Computed values

- amorphous InGaZnO4 (cooled at 270 K/ps), O atom (bonded to 1 In and 2 Ga; 3.02 Å from the defect) at interstitial H (charge -1; as H on metal; nearest metals Ga at 1.6 Å, Zn at 2.5 Å, Zn at 2.8 Å, Ga at 3.1 Å and Ga at 3.2 Å): r²SCAN (remark: not checked against measurements; a learned potential made the glass; usually not the lowest form at this charge; without the cell's charged background, about 0.2 eV higher per unit of positive charge; with the core hole its sign may differ) ΔEB(O 1s, initial state) with respect to the pristine-film O average -0.34 eV, initial-state contribution to the O 1s binding energy shift, referenced to the same atom with no defect present 0.02 eV